Q: What does r²SCAN+rVV10 with HSE06 band edges give for interstitial tellurium in MgTe (F4̄3m) (remark: further charges may be stable)?
A: The charge-state transition level (2+/0) referenced to the VBM is 0.62 eV, the charge-state transition level (2+/0) under the CBM is 2.71 eV, the charge-state transition level (0/2-) referenced to the VBM is 3.10 eV and the charge-state transition level (0/2-) under the CBM is 0.23 eV.

Task: estimate the DFT-r2SCAN result for a self-trapped electron in CsMgH3 (R-3m) (remark: no self-trapped carrier was found).
Answer: EST 0.00 eV

Q: What does r²SCAN with HSE06 band edges give for a silicon-for-phosphorus substitution in cubic GaP?
A: The number of unpaired electrons in the 0 charge state is 1 and the number of unpaired electrons in the -1 charge state is 0.00.

Task: estimate the r²SCAN+rVV10 result for a random alloy of V1.75Ru0.25O5 (Pmmn).
Answer: formation energy -2.3 eV atom⁻¹